Calculated properties

Formula & Space group & System & Functional & out-of-plane strain normal to (0001) [%] \\
\hline
TiMoTe$_{4}$ & P$\bar{6}$m2, no. 187 & (0001)-plane biaxial strain: -3% & rev-vdW-DF2 & 2.815 \\
Pt$_{2}$Se$_{3}$Te & P3m1, no. 156 & (0001)-plane biaxial strain: -2.4% & rev-vdW-DF2 & 1.701 \\
Ba3Al3SiGe2 & R32 & +4.5% biaxial strain in the (0001) plane & GGA-PBE & -2.733 \\
NbSn$_{2}$S$_{3}$Se$_{3}$ & P3m1, no. 156 & (0001)-plane biaxial strain: -1.5% & PBE+D3(BJ) & 1.057 \\
NbSbBr & P$\bar{6}$m2, no. 187 & (0001)-plane biaxial strain: -0.5% & rev-vdW-DF2 & 0.341 \\
WN & P6$_{3}$mc, no. 186 & (0001)-plane biaxial strain: +2% & r²SCAN & -1.433 \\
Pb4SSe2Te & R3m & +1% biaxial strain in the (0001) plane & GGA-PBE & -1.022 \\
MgLu4Pd2Zn & R-3m & -1.2% biaxial strain in the (0001) plane & GGA-PBE & 1.120 \\